{"compound": "Cu3PS4", "space_group": "Pmn21", "method": "r2SCAN meta-GGA", "theoretical density [g/cc]": 4.24, "formation energy with respect to competing phases [meV atom⁻¹]": -63, "cohesive energy (E_coh) [eV/atom]": 3.72}
{"compound": "BaO3", "space_group": "P-421m", "method": "r2SCANh", "mean atomic volume [Å3/atom]": 14.4}
{"compound": "Ge4Ti3Zr2", "space_group": "Pnma", "method": "r2SCAN meta-GGA", "theoretical density [g/cc]": 6.67, "formation energy with respect to competing phases [meV atom⁻¹]": -84, "cohesive energy (E_coh) [eV/atom]": 5.44, "DOS(E_F) [per eV per atom]": 0.51}
{"compound": "As2Ba5O2", "space_group": "Ima2", "method": "diffusion Monte Carlo on cohesion (with LDA's fixed nodes)", "DMC atomization energy per atom [eV/atom]": 4.21}
{"compound": "β-Si3N4", "space_group": "P63/m", "method": "HSE06 hybrid DFT", "theoretical electronic band gap [eV]": 5.79, "experimental value": "Si3N4 (amorphous): band gap = 5.0 eV (stoichiometric)"}
{"compound": "CeMnO6Sr2", "space_group": "P21/c", "method": "r2SCAN+U", "largest local moment [μB]": 2.65, "saturation magnetic polarisation J_s [T]": 0.00, "lowest energy among non-FM spin configurations, referenced to FM [meV per magnetic atom]": -6}
{"compound": "GaMg2 (30-34) surface", "space_group": "P-62c", "method": "r2SCAN meta-GGA", "remark": "perhaps lowered by a distortion", "surface energy per unit area [J/m2]": 0.77}
{"compound": "AgTe5 (2 0 1) surface", "space_group": "Cmcm", "method": "r2SCAN+rVV10", "surface energy per unit area [J/m2]": 0.38}
{"compound": "Sc2Ni12P7", "space_group": "P-6", "method": "PBEsol+DMFT at 600 K with a fixed double counting, paramagnetic", "DMFT bandgap E_g in the PM phase [eV]": 0.0, "DMFT mass renormalization": 1.26, "DMFT Sommerfeld coefficient C_el/T per formula unit [mJ/(mol K²)]": 28.3, "max. local √⟨m_z²⟩ (DMFT) [μB]": 1.01, "largest long-time local moment (z component, paramagnetic DMFT) [μB]": 0.10}
{"compound": "LiAg5Au4", "space_group": "P-1", "method": "r2SCAN meta-GGA", "theoretical density [g/cc]": 13.01, "formation energy with respect to competing phases [meV atom⁻¹]": 20, "cohesive energy (E_coh) [eV/atom]": 3.12, "DOS(E_F) [per eV per atom]": 0.27}
{"compound": "ordered MgGe0.5Si0.5N2", "space_group": "Pmn21", "method": "r2SCAN meta-GGA", "formation energy per atom [eV/atom]": -1.00}
{"compound": "AsGeNi2Sr (1 0 5) surface", "space_group": "I4mm", "system": "nonmagnetic calculation", "method": "r2SCAN meta-GGA", "surface energy per unit area [J/m2]": 0.89}
{"compound": "Bi2Ti4W", "space_group": "I4/mcm", "method": "r2SCAN meta-GGA", "remark": "metallic, and in good metals electrons carry most of the heat", "Debye-averaged speed of sound [km/s]": 2.53, "maximum speed of sound in any direction [km/s]": 4.14, "min. single-crystal sound speed (all directions) [km/s]": 2.07, "polycrystalline specific acoustic impedance ρv_L [MRayl]": 35.3, "Cahill minimum thermal conductivity κ_min at 300 K [W/mK]": 0.59}
{"compound": "BHO4Zn2", "space_group": "P21", "method": "r2SCAN+rVV10", "mean atomic volume [Å3/atom]": 11.1}
{"compound": "paramelaconite (Cu4O3)", "method": "r2SCAN meta-GGA", "shear modulus G [GPa]": 23.1, "modulus of elasticity [GPa]": 66}
{"compound": "H3NiSr", "space_group": "Pm-3m", "method": "r2SCAN meta-GGA", "formation energy per atom [eV/atom]": -0.46}
{"compound": "HfMg3Ni8", "space_group": "R3m", "method": "PBEsol+DMFT at 600 K with a fixed double counting, paramagnetic", "DMFT bandgap E_g in the PM phase [eV]": 0.0, "DMFT mass renormalization": 1.43, "DMFT Sommerfeld coefficient C_el/T per formula unit [mJ/(mol K²)]": 31.4, "max. local √⟨m_z²⟩ (DMFT) [μB]": 0.99, "largest long-time local moment (z component, paramagnetic DMFT) [μB]": 0.11}
{"compound": "CrNiS4Ti", "space_group": "Cm", "method": "r2SCAN meta-GGA", "remark": "the magnetic order is undecided", "magnetization M [μB/atom]": 0.00}
{"compound": "monoclinic Na3YCl6", "space_group": "P21/c", "method": "r2SCAN meta-GGA", "magnetization M [μB/atom]": 0.00}
{"compound": "Co2Sc5", "space_group": "C2/c", "method": "r2SCAN meta-GGA", "mean atomic volume [Å3/atom]": 19.6}
{"compound": "As2Mn2Ra", "space_group": "I4/mmm", "method": "HSE06 hybrid DFT", "theoretical electronic band gap [eV]": 1.14}
{"compound": "Ti3CN2", "space_group": "P-3m1", "system": "double counting: following, bands: pbesol, kelvin: 600", "method": "PBEsol+DMFT at 600 K", "magnetic-ion character at the poorer band edge in DMFT, set to 0 if gapless or if a wide band determines the gap [%]": 0.00}
{"compound": "Au4MgPd4", "space_group": "I4/mmm", "method": "r2SCAN meta-GGA", "shear modulus G [GPa]": 44, "modulus of elasticity [GPa]": 120}
{"compound": "LiNiO2", "space_group": "C2/m", "method": "r2SCAN+DMFT at 600 K, paramagnetic", "max. local √⟨m_z²⟩ (DMFT) [μB]": 1.29, "largest long-time local moment (z component, paramagnetic DMFT) [μB]": 0.96}
{"compound": "B2CaIr3", "space_group": "P6/mmm", "method": "r2SCAN meta-GGA", "energy release (−ΔE) on reactive uptake of N2 [eV per molecule]": 3.18, "N2 uptake by weight in the first reaction step [%]": 4.4}
{"compound": "AlGeSe3", "space_group": "P-31m", "method": "HSE06 hybrid DFT", "theoretical electronic band gap [eV]": 1.94}
{"compound": "Ca4S5Sn", "space_group": "I4/mmm", "method": "r2SCAN+rVV10", "theoretical lowest direct bandgap [eV]": 0.52}
{"compound": "HgRb2S4Sn", "space_group": "I-42m", "method": "r2SCAN+rVV10", "mean atomic volume [Å3/atom]": 27.1}
{"compound": "Bi2CoFeO6 (1 0 0) surface", "space_group": "P4mm", "method": "r2SCAN meta-GGA", "surface energy per unit area [J/m2]": 0.90}
{"compound": "Cu9La2Mn3Sb7", "space_group": "P-6", "method": "r2SCAN meta-GGA", "mean atomic volume [Å3/atom]": 19.2}
{"compound": "Cu2S3SeSiZn", "space_group": "Cm", "method": "r2SCAN meta-GGA", "mean atomic volume [Å3/atom]": 18.6}
{"compound": "LaCoAl4", "space_group": "Pmma", "system": "temperature: 300", "method": "a constant relaxation time in r2SCAN with spin-orbit coupling", "Seebeck coefficient S at 300 K and zero doping [uV/K]": -5}